First-principles data

According to HSE06@PBE, NbTaLi2O6 (R3) (uniaxially strained by +4.5% along [1-100], zero transverse strain) has a calculated band gap of 5.25 eV.

At the HSE06+D3(BJ)-ATM level, Al2YLaO6 (I-42m) (under 1.5 GPa) shows a calculated band gap of 5.16 eV.

According to PBE+SOC, AgPt3 (Cmmm) (uniaxially strained by -1.5% along [001]) (remark: doubtful) has a mean Fermi velocity of 4.165 10⁵ m/s.

According to PET-OMat-S (machine-learned potential), Al2GaIn2P5 (Cm) (biaxially strained by -1% in the (010) plane) has a volume of 22.6 Å³/atom.

At the PW91 level, La2TiFeO6 (P4/mmm) shows a net moment of 0.13 μB/atom.

At the SCAN level, La2RhZn (P4/mmm) shows a density of states within about 0.2 eV of the Fermi level of 0.728 states/eV per atom and a mean Fermi velocity of 4.536 10⁵ m/s.

According to PET-OMAD-S (machine-learned potential), ordered Sn0.5Ge0.25Si0.25 (P3m1) has an elastic constant C44 of 23.89 GPa, a Poisson's ratio (Hill average) of 0.284, a Vickers hardness (empirical estimate) of 4.027 GPa, a longitudinal speed of sound in a polycrystal of 4.171 km/s, a transverse speed of sound in a polycrystal of 2.292 km/s and an elastic Debye temperature of 251.6 K.

According to PBE0@PBE, ZrO2 (P42/nmc) (uniaxially strained by +3% along [110]) has a calculated band gap of 6.49 eV. Experimentally, unstrained ZrO2 (tetragonal, P42/nmc) has a band gap of 5.8 eV.